the reaction RuO4* → RuO3* + O* on Ru(0001) precovered with 7.9 NH per nm², 1.02 nm² cell
functional: harmonic transition-state theory on r2SCAN+rVV10//rev-vdW-DF2
remark: the same calculation in rev-vdW-DF2 missed its lab check on clean surfaces' barriers; the layer rearranges into a higher form than its reference, and a lower one may exist; may be too fast, as any rise to the separated fragments isn't counted
common logarithm of the reaction probability per surface collision from the gas phase at 300 °C, layer blocking not included: 0.0

vacancy-compensated Al-doped HfO2 in the antipolar Pbca structure, 12.5% Al on cation sites, 3.12% V_O on O sites, zero stress, one Hf28Al4O62 special quasirandom structure (SQS)
functional: r2SCAN+rVV10
remark: not checked against measurements
pseudocubic short-axis length: 4.960 Å
median of the three pseudocubic lattice parameters: 5.018 Å
longest pseudocubic lattice parameter: 5.161 Å

InGaZnO4 in the amorphous state, O atom (neighbours Zn at 1.88 Å (which has 3 O), Zn at 1.98 Å (4 O), Zn at 2.05 Å (4 O), Zn at 2.12 Å (4 O); 2.34 Å from the defect) at an O vacancy (charge +2; the missing O was bonded to 2 In and 2 Zn; nearest metals Zn at 2.2 Å, In at 2.3 Å, In at 2.4 Å, Zn at 2.5 Å and Zn at 3.4 Å)
functional: r2SCAN with half a core hole
remark: such values missed their lab check; a learned potential made the glass
change in oxygen K-edge X-ray absorption onset energy from that of the same atom without the defect: -0.35 eV
O K-edge XAS spectral centroid relative to that of the same atom in the absence of the defect: -0.48 eV

the transition state of the gas-phase reaction Hf(CH3O)(MeCp)2(CH3) + C6H5OH → Hf(OC6H5)(CH3O)(MeCp)2 + CH4, singlet path; second reactant: a molecular model of a phenolic hydroxyl; surface modeled: an oxidised carbon mask, or a resist
functional: ωB97X-D3(BJ)
imaginary-mode wavenumber (magnitude): 976 1/cm
sum of Hirshfeld charges on the atoms of the first reactant: 0.09 e